Within DFT (PBEsol), rhenium cluster containing 4 atoms, supported on rhodium(111) (unreacted on the surface) (remark: the same calculation in r2SCAN+rVV10 missed its lab check) is found to have an energy change on going from the flat-lying to the heaped or upright form of 1.19 eV.

Within HSE06+D3(BJ)//r2SCAN+rVV10, Nb_4/SiO2(101) (α-cristobalite, 2.4 OSiMe3 nm⁻², 2.4 OH nm⁻²) (unreacted on the surface) (remark: the same calculation in r2SCAN+rVV10 missed its lab check; may include a change of the surface itself; an atom lies within the surface; the two forms lie at unlike depths, so it's no preference of shape; rests on an intact structure that is metastable against reacting with the surface) is found to have an energy change on going from the flat-lying to the heaped or upright form of -0.27 eV.